1. BaAl₂Ti₂O₈ in #147, V_Ti⁰ center, 26-atom cell, from the pure elements: r²SCAN formation enthalpy 16.76 eV
2. NbRuGe in #187, Ru_Ge⁰ center, 36-atom cell, from the pure elements: PET-MAD-S 1.6 (machine-learned potential) formation enthalpy 1.63 eV
3. CeNiSb₂ in #129, V_Ce⁰ center, 32-atom cell, from the pure elements: optPBE-vdW (remark: doubtful: it includes the strain energy of another functional's geometry) formation enthalpy 3.62 eV
4. Sc₄Ru₂NiGa in #166, Sc_Ni⁰ center, 32-atom cell, from the pure elements: r²SCAN formation enthalpy 1.84 eV
5. NbRhP in #62, V_Nb⁰ center, 24-atom cell, from the pure elements: HSE (remark: doubtful: it includes the strain energy of another functional's geometry) formation enthalpy 1.72 eV
6. Y₂Ni₄AuAs₃ in #115, Y_Ni⁰ center (site 1 of 3), 30-atom cell, from the pure elements: SevenNet-0 (machine-learned potential) formation enthalpy 0.99 eV
7. Sc₅Ag₄In in #123, V_Sc⁰ center (site 3 of 3), 40-atom cell, from the pure elements: r²SCAN formation enthalpy 1.61 eV
8. BaHSI in #186, Oᵢ⁰ center, 32-atom cell, from the pure elements: r²SCAN formation enthalpy -1.01 eV
9. Ba₂MnS₃ in #62, V_Ba⁰ center (10-fold site), 48-atom cell, from the pure elements: PET-OMat-S (machine-learned potential) (remark: not the ground state) formation enthalpy 4.81 eV
10. CsRbY₂Se₄ in #187, V_Y⁰ center, 32-atom cell, from the pure elements: GGA-PBEsol formation enthalpy 8.58 eV
11. Sr₂Mg₂Sb₃ in #2, V_Sr⁰ center (11-fold site), 28-atom cell, from the pure elements: PET-OMat-S (machine-learned potential) formation enthalpy 3.44 eV
12. B<sub>2</sub>Rh<sub>5</sub>Sc<sub>2</sub>Zn in No. 127, neutral B-on-Zn antisite, 40-atom supercell, elemental reference states: SevenNet-l3i5 (machine-learned potential) formation enthalpy 1.45 eV
13. CaLaZn in #107, La_Ca⁰ center, 27-atom cell, from the pure elements: optB88-vdW (remark: doubtful: it includes the strain energy of another functional's geometry) formation enthalpy 0.16 eV
14. Ru₂GaP in #123, V_Ru⁰ center, 32-atom cell, from the pure elements: r2SCAN+SOC (remark: doubtful: it includes the strain energy of another functional's geometry) formation enthalpy 1.36 eV
15. Ba₅Pt₂In in #69, V_Ba⁰ center (14-fold site), 32-atom cell, from the pure elements: r2SCAN+rVV10 formation enthalpy 0.59 eV
16. InGa₅Se₅S in #8, Seᵢ⁰ center, 36-atom cell, from the pure elements: r2SCAN+D4 formation enthalpy 2.22 eV